Simulation summary

third intermediate in breaking the Si-N bond of the silicon nitride model cluster Si(NH2)2(OH)-N(SiH3)2 with H2PO4⁻ ions in water, 3 further explicit waters, etchant at 1 mol/L, associative path; at this point: adduct; ωB97M-V/SMD//B3LYP-D4; WBI of the Si–N bond to the leaving group 0.36; IAO partial charge of the central Si 1.78 e; IAO atomic charge on the departing N atom -1.12 e
amorphous 1:3:6 indium-gallium-zinc oxide, Ga atom (bonded to 4 O; 3.85 Å from the defect) at interstitial H (charge -1; as H on metal; nearest metals Zn at 1.6 Å, Zn at 1.7 Å, Zn at 2.9 Å, Zn at 3.1 Å and Zn at 3.2 Å); r2SCAN (remark: not checked against measurements; a learned potential made the glass; usually not the lowest form at this charge; includes a lasting rearrangement of the glass; without the cell's charged background, about 0.2 eV higher per unit of positive charge; with the core hole its sign may differ); initial-state ΔBE(Ga 1s) vs. the Ga mean in the defect-free film 0.03 eV; Ga 1s BE shift (initial state only, same atom, defective minus pristine) 0.10 eV
wurtzite AlN [P63mc], B on Al's site next to Ge on Al's site, charge 0, spin 1/2, about C1 symmetry, nucleus: N with 3 Al at 1.88 to 1.90 Å and 1 Ge at 1.95 Å, 1.95 Å from the atom with the most spin; HSE06 (remark: this charge is never the stable one); smallest-magnitude principal value of the ¹⁴N hyperfine tensor 28.0 MHz; intermediate-magnitude principal value of the ¹⁴N hyperfine tensor 28.2 MHz; largest-magnitude principal value of the ¹⁴N hyperfine tensor 37.0 MHz; core-polarization correction to the ¹⁴N Fermi-contact hyperfine coupling -2.26 MHz
perovskite modification of KTaO3, (110) film at +2% biaxial strain, space group Cmm2; r2SCAN+rVV10 (remark: not checked against measurements); effective number of neighbours coordinating tantalum 5.8; largest tantalum shift from the ideal position 0.11 Å; largest oxygen shift from the ideal position 0.01 Å
CH3Br(ad) → CH3(ad) + Br(ad) on β-Mo2N(001) (Mo/N-terminated); r2SCAN+rVV10//rev-vdW-DF2 (remark: not checked against measurements); ΔE_rxn (species adsorbed separately) -2.22 eV
coherent epitaxial Si0.5Ge0.5 film on Si(001), Si atom (bonded to 2 Si at 2.35 to 2.41 Å and 1 Ge at 2.40 Å; 2.1 Å from the defect's centre; 6.2 Å into the Si0.5Ge0.5 from the interface) at a Ge vacancy (charge -1; spin moment 1 μB; 4.9 Å into the Si0.5Ge0.5 from the interface) in a stack; HSE06 ΔSCF (remark: atoms' shifts narrowly missed their lab check; one small model of the interface; the mean of any spin-split line; includes a move of the unpaired electrons, which photoemission may not show; the frozen core made Si's shifts 12% too large in test molecules); Si 2p core-level shift (CLS) referenced to the same atom in the defect-free cell -0.81 eV
a-InGaZnO4 (low density, 5.24 g/cc), Ga atom (neighbours O at 1.83, 1.84 and 1.85 Å; H at 1.52 Å; nearest metal Ga at 2.97 Å; 1.52 Å from the defect) at an O vacancy with one H 3.1 Å away (charge -1; as H on metal; the missing O was bonded to 1 In, 2 Ga and 1 Zn; the metals nearest to the vacant site are Zn at 1.6 Å, In at 2.0 Å, Ga at 2.3 Å, In at 3.2 Å and Ga at 3.4 Å); LAK on r2SCAN geometries (remark: such values missed their lab check; a learned potential made the glass; it may ionize in a larger cell; metals trap two of the electrons, and in HSE06 such forms are almost never as stable as charge +1); ⁷¹Ga C_Q -21.5 MHz; EFG asymmetry parameter η 0.56
Si vacancy near the SiO2/relaxed Si0.5Ge0.5(001) interface, d_int = 3.3 Å in Si0.5Ge0.5 (interface #2), 1NN shell: 2 Ge, 2 Si; HSE06 (remark: one site in one model; a nearby site is lower; a lower state of another sort isn't counted; this method missed its lab check); vertical trap level above EV of Si0.5Ge0.5, charge state -1 → -2 1.03 eV; energy gained by relaxing the defect in charge state -2 from the geometry of charge state -1 0.22 eV; vertical trap level above EV of Si0.5Ge0.5, charge state -2 → -1 0.61 eV; energy gained by relaxing the defect in charge state -1 from the geometry of charge state -2 0.20 eV; mass-weighted atomic displacement on charge capture or emission, ΔQ (-1/-2) 3.0 amu^½ Å
CH3CH(CH2)OH(ads) on Pt(111); rev-vdW-DF2 (remark: this method missed its lab check); formation energy (gas-phase references: CH4, H2O, H2) 1.75 eV
amorphous HfO2 on an amorphous InGa3Zn2O8 substrate, added N atom (bonded to 1 N at 1.25 Å and 2 Ga at 1.88 to 1.92 Å; 1.1 Å into the amorphous InGa3Zn2O8 from the interface) at an O vacancy with 2 N in place of 2 O beside it (charge +6; 0.5 Å into the amorphous InGa3Zn2O8 from the interface) in a stack; HSE06 (remark: one small model of the interface; includes a wider rearrangement of the stack; an unsure alignment; atoms move off their sites; the defect has rebonded away from its first site); net charge on N from ground-state IAO population analysis -0.44 e
bixbyite indium sesquioxide, gallium–fluorine defect pair (Ga_In–F_i), charge 0, spin 1/2, on the In site with 6 O at a mean 2.18 Å, about C1 symmetry, nucleus: O with 1 Ga at 1.95 Å and 2 In at 2.24 to 2.32 Å, with the most spin; DD-PBE0 on HSE06 geometries; ¹⁷O isotropic hyperfine coupling constant -51.2 MHz; anisotropic part b of the ¹⁷O hyperfine interaction (A∥ = a_iso + 2b) -127 MHz; nuclear quadrupole coupling constant of ¹⁷O -12.8 MHz; spin density integrated over the atom's Voronoi cell 0.840 electrons
wurtzite GaN co-doped with Mg (16.7% of cation sites) and Si (16.7% of cation sites), (0001) film with εxx = εyy = +2% in the film plane, one Ga32Mg8Si8N48 SQS supercell, all dipoles reversed together via the layered hexagonal structure; r2SCAN (remark: not checked against measurements); transition-state energy for polarization switching, relative to the initial polar state 434.2 meV per formula unit; energy offset of the reversed-polarization state from the starting state, without dopant migration 3.2 meV per formula unit; spontaneous polarization Ps (half the switched charge along c) 126.4 μC/cm2
amorphous 2:1:3 indium-gallium-zinc oxide, O atom (bonded to 2 In and 2 Zn; 2.57 Å from the defect) at an O vacancy holding one H (charge +1; as H on metal; the missing O was bonded to 3 In and 1 Zn; nearest metals In at 2.0 Å, Zn at 2.3 Å, In at 2.4 Å, In at 2.5 Å and Zn at 2.8 Å); HSE06 on r2SCAN geometries (remark: such values missed their lab check; a learned potential made the glass; the sign means little, as η is near 1); ¹⁷O QCC (C_Q) -2.02 MHz
adsorbate-free Ir (111) facet, Cl atom (in Cl2MoO; bonded to Mo) of the adsorbed product of the step MoO2Cl2 → MoOCl2* + O*, adsorbed at a surface density of 0.98 × 10¹⁴ per cm²; r2SCAN ΔSCF on r2SCAN+rVV10 geometries (remark: its lab check passed, but had no case like this; the product may have lower forms); Cl 2p3/2 core-level binding energy relative to EF (calibrated against one experimental peak) 198.17 eV
tetragonal hafnium(IV) silicate [I41/amd, no. 141], cobalt on the hafnium site (Co_Hf), charge +1, spin 3, about C1 symmetry, nucleus: Si with 4 O at 1.59 to 1.67 Å, 3.34 Å from the atom with the most spin; r2SCAN on HSE06 geometries (remark: a lower, rearranged state exists; the ground state is unsure; the isotropic part lacks core polarization); isotropic hyperfine interaction with the ²⁹Si nucleus 4.88 MHz; ²⁹Si anisotropic hyperfine parameter b (with A∥ = a + 2b) -0.25 MHz
amorphous In-Ga-Zn oxide (In:Ga:Zn = 1:2:1), O atom (neighbours Ga at 1.80 Å (which has 4 O), Ga at 1.83 Å (4 O), Zn at 1.94 Å (4 O)), defect-free, quenched sample 5, 1 eV broadening, energy scale calibrated to ZnO's measured peak; r2SCAN with half a core hole (remark: not checked against measurements; a learned potential made the glass); O K-edge XANES peak height (absolute cross section, peak 1 of 3) 1.16 Mb; oxygen K-edge photoabsorption cross section at peak 2 of 3 1.13 Mb; σ_abs at the 3rd of 3 O K-edge peaks 0.74 Mb
diamond (carbon), lithium at a substitutional site (Li_C), q = 0, S = 3/2, approximately C_3v symmetry; DD-PBE0 on HSE06 geometries; total net spin on carbon atoms 2.69 electrons; total net spin on lithium atoms 0.31 electrons
N2H4(ads) → NH2NH(ads) + H(ads) on Rh(211) at a CH2CHCH2 precoverage of 2.8 nm⁻², lateral cell area: 1.07 nm²; harmonic transition-state theory on rev-vdW-DF2 (remark: this method missed its lab check on clean surfaces' barriers); decadic logarithm of the forward rate coefficient in s⁻¹ at 200 °C 7.4; decadic logarithm of the forward rate coefficient in s⁻¹ at 300 °C 8.4; decadic logarithm of the forward rate coefficient in s⁻¹ at 400 °C 9.1
amorphous In-Ga-O with In:Ga = 1:2, H atom (neighbours Ga at 1.54 Å (which has 4 O); nearest O at 2.34 and 2.38 Å) at an O vacancy holding one H (charge -1; as H on metal; the missing O was bonded to 1 In and 2 Ga; nearest metals Ga at 1.5 Å, In at 1.6 Å, Ga at 2.3 Å, Ga at 3.3 Å and In at 3.4 Å); LAK on r2SCAN geometries (remark: such values missed their lab check, which had only other elements; a learned potential made the glass; metals trap two of the electrons, and in HSE06 such forms are almost never as stable as charge +1); ²H quadrupole coupling constant C_Q 0.076 MHz; EFG asymmetry parameter η 0.10
(-111)-oriented monoclinic HfO2 after surface hydroxylation (2.3 × 10¹⁴ terminal and 2.3 × 10¹⁴ bridging OH groups/cm²), surface Hf atom (bonded to 6 O, and to N of the adsorbate; 1.8 Å below the adsorbate-free surface's top heavy atom; one of 2 alike) beside the adsorbed product of the step O-H* + Sb(NMe2)3 → O-Sb(NMe2)2* + HNMe2, adsorbed at a surface density of 0.76 × 10¹⁴ per cm²; PBEsol ΔSCF on r2SCAN+rVV10 geometries (remark: its lab check passed, but had no case like this; the product may have lower forms; less sure, as electrons probably drifted into a level that the hole pulls down; less sure for a transition metal in a compound); Hf 4f7/2 binding energy shift relative to the substrate peak 0.03 eV
interstitial oxygen close to the interface of o-Hf0.5Zr0.5O2(100) with amorphous SiO2, 1.2 Å from interface 1 on the a-SiO2 side, q = +2: 1 O + 1 Si neighbours, q = -2: 1 Hf + 1 Si neighbours; r2SCAN (remark: one site in one model; not converged with the cell's size; the same calculation in HSE06 missed its lab check); spacing of the (q/q−1) and (q+1/q) charge transition levels, U_eff = ε(q/q−1) − ε(q+1/q), at q = -1 -0.46 eV
the reaction Ni(tmeda)Cl2* → NiCl2* + tmeda* on Ni/Si-terminated NiSi(010) (axes b < a < c), tmeda: tetramethylethylenediamine; r2SCAN+rVV10//rev-vdW-DF2 (remark: the same calculation in rev-vdW-DF2 missed its lab check; the surface itself rearranges; may be bound too weakly, as this method favours another spin; it probably has a faster way to split; further bonds break past the saddle); energy barrier for the surface reaction from the adsorbed initial state 1.10 eV; apparent activation energy relative to the gas-phase reactant -1.48 eV
cubic ScAl [Pm-3m, no. 221], indium on the aluminum site (In_Al), chemical potentials bounded by the elemental phases or spontaneous vacancy formation, competing compounds not considered; PBEsol on r2SCAN geometries (remark: not checked against measurements); defect formation energy of dissolved In, Sc-rich chemical potentials, bulk In reference -0.81 eV; defect formation energy of dissolved In, Al-rich chemical potentials, bulk In reference 0.12 eV
F-43m AlP with [C_P] = 1.5×10²¹ cm⁻³ (6.25% of P sites), periodic charge-neutral doping, pristine r2SCAN lattice constants; r2SCAN (remark: not checked against measurements); mean Δa/a0 (free cell) -1.059 %; dopant lattice expansion coefficient β = (Δa/a)/N -6.97 Å^3; calculated bandgap shift caused solely by the dopants' lattice strain -0.057 eV